Within DFT-PBEsol, wurtzite-type Al0.75Sc0.25N containing 2.08 at.% substitutional phosphorus on an anion basis (0 GPa, one Al36Sc12PN47 quasirandom supercell, lowest of the unconstrained ferroelectric switching paths found, 48 formula units) (remark: not checked against measurements) is found to have a switching barrier of 66.1 meV per formula unit.
wurtzite Al0.75Sc0.25N with Zr on 6.25% of the cation sites and compensating vacancies on 2.08% of the cation sites ((0001) film at -3% biaxial strain, one quasi-random Al32Sc12Zr3N48 cell, lowest unconstrained path found for polarization reversal in 48 formula units) was studied in r2SCAN+rVV10 (remark: not checked against measurements), where its switching barrier equals 75.7 meV per formula unit.
Within r2SCAN+rVV10, polar orthorhombic (Pca21) ZrO2 with Ti on 12.5% of the cation sites ((001)-oriented film at 0% biaxial strain, single Zr28Ti4O64 special quasirandom structure, lowest unconstrained polarization-switching path found for 32 formula units) (remark: not checked against measurements) is found to have a switching barrier of 16.8 meV per formula unit.
polar orthorhombic (Pca21) HfO2 with Er on 6.25% of the cation sites and compensating vacancies on 1.56% of the O sites (ε = -2% (biaxial), (111) film, Hf30Er2O63 SQS supercell, uniform P reversal, spacer and polar layers trading places) was studied in DFT (LDA) (remark: not checked against measurements), where its switching barrier equals 54.7 meV per formula unit, its energy of the reversed state relative to the start, with the dopants left in place equals 18.4 meV per formula unit and its spontaneous polarization (half the charge switched along c) equals 56.0 μC/cm².